Computed values

Gd₂S₂Te [P3̄m1] | PET-OMat-S (machine-learned potential) (remark: without LO-TO splitting) | top zone-centre optical mode 259 cm^-1
LiAg2SbCl6 [R3] | PET-MAD-S 1.6 (machine-learned potential) | bulk modulus 30 GPa
Mn₃Cd₁₁ intermetallic [C2/m] | PBEsol | volume 18.9 A^3/atom
Ba₂Sr₄TiO₈ (barium strontium titanium oxide) [I4/mmm] | r²SCAN | ΔHf -3.02 eV per atom
ordered MoS₀.₅Se₁.₅ [Cm], at a pressure of 1.5 GPa | r2SCAN+rVV10 | volume 20.0 A^3/atom
In₃Ga₄SbAs₆ [R3m] | PET-OMat-S (machine-learned potential) | elastic stiffness coefficient c44 24.79 GPa | ν (Hill average) 0.266 | hardness (Vickers, empirical estimate) 4.250 GPa | longitudinal sound velocity vl (polycrystalline) 4.116 km s⁻¹ | speed of sound (shear waves, polycrystal) 2.325 km s⁻¹ | Debye temperature ΘD from the average sound velocity 255.9 K
Pb₅SnTe₆ (lead tin telluride) [C2/m] | GFN1-xTB (tight binding) | bulk modulus 98 GPa
MnPd₃Ag₄ intermetallic [Immm], FM | MS1 | electronic DOS in a window of about ±0.4 eV centered on the Fermi energy 0.322 states/eV per atom | DOS spin polarization near EF -11.49 % | largest on-site spin moment 4.247 Bohr magnetons